Simulation summary

At the r2SCAN ΔSCF on r2SCAN+rVV10 geometries level, a C atom (in C6H20HfLaN3O2; bonded to 3 H and N; one of 5 alike) of the adsorbed product of the step La-O-H* + Hf(NMe2)4 → La-O-Hf(NMe2)3* + HNMe2 (earlier: LaCp3 binds at O-H and loses Cp as CpH, then H2O replaces the grafted group's Cp with OH, releasing CpH (twice)) on (101)-oriented α-cristobalite SiO2 with a single-silanol surface concentration of 4.9 × 10¹⁴ cm⁻² (adsorbed at an areal density of 0.61/nm²) (remark: not checked against measurements; the product may have lower forms) shows a shift of the carbon 1s binding energy from that of carbon bonded to 3 H and one N in tetrakis(dimethylamino)hafnium vapour of 0.13 eV, an initial-state C 1s binding energy shift (vs. C bound to 3 H and N in gaseous TDMAH) of 0.65 eV and a final-state (FS) term of the C 1s CLS vs. C coordinated by 3 H and N in a free TDMAH molecule of -0.52 eV.